DFT results

- SrCuP (space group P63/mmc): DFT-PBEsol (remark: without LO-TO splitting) highest phonon wavenumber at q = 0 (without LO–TO splitting) 276 cm-1
- SrLiBi (space group P-6m2, hexagonal): DFT-PBEsol (remark: without LO-TO splitting) highest phonon wavenumber at q = 0 (without LO–TO splitting) 367 cm-1
- ordered ZrMoAl0.75Ga0.25 (space group Amm2, orthorhombic), (001) biaxial strain, ε = +2.4%: DFT-PBEsol (remark: without LO-TO splitting) highest phonon wavenumber at q = 0 (without LO–TO splitting) 347 cm-1
- CaTaNbO6 (space group Cm, monoclinic): MACE-MPA-0 (machine-learned potential) (remark: without LO-TO splitting) highest phonon wavenumber at q = 0 (without LO–TO splitting) 812 cm-1